Calculated properties

Calculations on Sn3Si2GeS12 (P2) (at 2.5 GPa) with DFT (PBEsol) yield a calculated band gap of 1.44 eV.
With DFT (PBE), we obtain for Sr2TiNbO6 (P4/mmm) (-0.8% biaxial strain in the (110) plane) a density of states within about 0.2 eV of the Fermi energy of 0.207 states/eV per atom.
Calculations on cubic perovskite BaNbO3 (Pm-3m) with SCAN yield a calculated band gap of 0.00 eV.
Calculations on alpha-Ge3N4 (+1% biaxial strain in the (0001) plane) with DFT (PBEsol) (remark: doubtful) yield a hole effective mass m_h* harmonically averaged over directions of 1.321 m0.
Calculations on InGaAl2Sb4 (P-42m) with DFT (PBEsol) (remark: without LO-TO splitting) yield an ω_max(Γ) of 311 1/cm.
With SevenNet-0 (machine-learned potential), we obtain for WMo4As3P2 (Cm) (+2% biaxial strain in the (010) plane) a volume per atom of 16.2 A^3/atom.
Calculations on rock-salt GeC (Fm-3m) with r2SCAN meta-GGA yield a density of states within about 0.2 eV of the Fermi energy of 0.394 states/eV per atom, a mean Fermi velocity ⟨v_F⟩ of 7.134 10⁵ m/s and a relative energy vs. the P63mc polymorph of 925.7 meV per atom.
With DFT (PBE), we obtain for HfVO4 (I-4m2) an enthalpy of formation of -2.89 eV/atom.
With LDA+U, we obtain for NaGdO2 (I41/amd) (+3% biaxial strain in the (001) plane) a total magnetic moment per atom of 1.75 Bohr magnetons per atom.
Calculations on t-ZrO2 (-1.5% biaxial strain in the (001) plane) with DFT (PBE) yield a lattice parameter a of 3.568 Å, a lattice constant c of 5.317 Å, a mass per unit volume of 6.044 g/cm³, a mean nearest-neighbor separation of 2.065 Å, a distance from zirconium to the closest atom in its first coordination shell of 2.065 Å and a longest Zr–X distance (X = first-shell neighbor) of 2.065 Å. Measurements on unstrained ZrO2 (tetragonal, P42/nmc) find a = 5.11 Å (face-centred fluorite-type cell) and a density of 6.1 g/cm³.
With DFT (PBEsol), we obtain for ThCu2Si2 (P4/nmm) an enthalpy of formation of -0.60 eV/atom.
Calculations on RbBr (Pm-3m) (+1% biaxial strain in the (001) plane) with r2SCAN meta-GGA yield a calculated smallest valence-to-conduction band gap at the same k-point of 5.175 eV. As measured, unstrained RbBr (Fm-3m) has a band gap of 7.7 eV (single crystal).
Calculations on Sc2InN3 (P-3m1) (+2% uniaxial strain along [0001], other dimensions held) with DFT (PBEsol) yield a calculated smallest valence-to-conduction band gap at the same k-point of 2.018 eV.
Calculations on SiO2 (C2/c) with PBE+D3(BJ) yield an electron band mass of 0.55 m0. Experimentally, SiO2 (amorphous) has an electron mass of 0.5 m_e (film, tunnelling effective mass, thermally grown thin oxide, Fowler-Nordheim tunnelling).
Calculations on a 2D form of ordered NbS1.5Se0.5 with DFT (PBE) yield a density of states within about 0.2 eV of the Fermi energy of 0.831 states/eV per atom.
Calculations on Sn2Si3 (Imm2) (+1% biaxial strain in the (100) plane) with DFT (PBEsol) yield a volume per atom of 25.6 A^3/atom.
Calculations on MnFeNi6 (P4/mmm) with SevenNet-0 (machine-learned potential) (remark: without LO-TO splitting) yield an ω_max(Γ) of 288 1/cm.
With PBE+D3(BJ), we obtain for ordered Mo0.5W0.5S2 (P-3m1) an enthalpy of formation of -0.99 eV/atom.
Calculations on Zr2As3PS12 (Pm) with r²SCAN+D3(BJ) yield a lowest Γ-point phonon frequency excluding acoustic modes (imaginary reported as negative) of 50.43 1/cm, a mean electronic dielectric constant ε_∞ of 6.277 and a static refractive index n(0) averaged over directions of 2.505.
Calculations on ordered Mg0.5Zn0.5O (P3m1) (+3% biaxial strain in the (0001) plane) with DFT (PBEsol) yield a lattice parameter a of 3.365 Å, a lattice constant c of 4.903 Å, a mass per unit volume of 4.202 g/cm³, a mean nearest-neighbor separation of 1.994 Å, a distance from zinc to the closest atom in its first coordination shell of 1.999 Å and a longest Zn–X distance (X = first-shell neighbor) of 1.999 Å.
With Stillinger-Weber (force field), we obtain for a 2D form of MoSSe (+2.4% biaxial strain in its plane) a lowest Γ-point phonon frequency excluding acoustic modes (imaginary reported as negative) of 123.5 1/cm.
Calculations on tetragonal CaTiO3 (-2% biaxial strain in the (001) plane) with DFT (PBE) yield a calculated smallest valence-to-conduction band gap at the same k-point of 2.362 eV. As measured, unstrained CaTiO3 (orthorhombic perovskite, Pnma) has a smallest direct gap of 3.5 eV (Gamma-Gamma, approximate).
With rSCAN, we obtain for TiV3O8 (Cm) (-2.4% biaxial strain in the (001) plane) a density of states within about 0.4 eV of the Fermi energy of 0.251 states/eV per atom, a spin polarization ratio near the Fermi energy of 99.66 % and a largest atomic spin magnetic moment of 1.235 μ_B.
With CHGNet 0.3.0 (machine-learned potential), we obtain for NiPd (P-3m1) (-1.5% uniaxial strain along [11-20]) a volume per atom of 13.3 A^3/atom.
Calculations on KYS2 (R-3m) (at 2 GPa) with DFT (PBE) yield a ΔV/V of -4.089 %.
With PBE+D3(BJ), we obtain for As4O3S3 (C2) an electron band mass of 0.54 m0.
With HSE06@PBE, we obtain for NaZnHBr2 (Pmmm) a calculated band gap of 2.67 eV.
With DFT (PBEsol), we obtain for ordered Ge0.75Si0.25O2 (Cmmm) (+1% biaxial strain in the (001) plane) a lowest Γ-point phonon frequency excluding acoustic modes (imaginary reported as negative) of 169.7 1/cm, a mean electronic dielectric constant ε_∞ of 4.160 and a static refractive index n(0) averaged over directions of 2.040.
Calculations on TlSe-type In0.5Ga0.5Se (I4/mcm) with r2SCAN meta-GGA yield a volume per atom of 26.1 A^3/atom.
With MACE-MPA-0 (machine-learned potential), we obtain for Ba3TaZr2O9 (P4/mmm) a lowest Γ-point phonon frequency excluding acoustic modes (imaginary reported as negative) of 65.56 1/cm.
With LDA (VWN), we obtain for TaCu (C2/m) (+2% biaxial strain in the (010) plane) a density of states within about 0.2 eV of the Fermi energy of 0.763 states/eV per atom.
Calculations on HfRh3 (Pm-3m) with r2SCAN meta-GGA yield a density of states within about 0.2 eV of the Fermi energy of 0.809 states/eV per atom and a mean Fermi velocity ⟨v_F⟩ of 4.645 10⁵ m/s.